orthorhombic Ge2PdPt5Si in #38, pressurized to 9 GPa | PBEsol | theoretical band gap: 0.00 eV
monoclinic Al2NbO8Ta in #8, (001) biaxial strain, ε = -1% | HSE06@PBE | theoretical band gap: 5.19 eV
rhombohedral AsGa2In3P4 in #160 | PBE | theoretical band gap: 0.30 eV
monoclinic Co2NiRuSi8 in #12, pressurized to 12 GPa | MS2 | theoretical band gap: 0.00 eV
orthorhombic Al4PSb3 in #38 | HSE06 | theoretical band gap: 0.98 eV
Li8SiGeO8 in Amm2, +0.5% uniaxial strain along [010] | PBE+D3 | theoretical band gap: 4.41 eV
ScYAlN3 in I4mm | PBEsol | theoretical band gap: 0.28 eV
AgCdN in P63/mmc | r2SCAN | theoretical band gap: 0.00 eV